Computed values

Task: estimate the r²SCAN+rVV10 result for the reaction Al-O + H2 → Al-H + H-O of one molecule with one Al-O bond in amorphous LaAlO3 (at one 1.76 Å bond picked as typical, with the attacked Al bonded to 4 O, and the leaving O to 2 Al and 1 La at angles of 113° and 125° to the bond, with the molecule beside it, before it reacts) (remark: a learned potential made the glass; other bonds change too).
Answer: Bader charge of the attacked Al 2.46 e, Bader charge of the leaving O -1.61 e, Bader charge of the molecule's attacking H -0.01 e and Bader charge of the transferred H -0.04 e

Q: What does r²SCAN+rVV10 give for the reaction Al-N + HCl → Al-Cl + H-N of one molecule with one Al-N bond in vitreous Al3O3N (at one 1.97 Å bond picked for a low transition state and for a low product, with the attacked Al bonded to 2 O and 2 N, and the leaving N to 4 Al at angles of 106°, 113° and 117° to the bond, in the product) (remark: a learned potential made the glass; other bonds change too; the molecule falls apart with no barrier)?
A: The Bader charge of the attacked Al is 2.47 e, the Bader charge of the leaving N is -2.04 e, the Bader charge of the molecule's Cl is -0.85 e and the Bader charge of the transferred H is 0.42 e.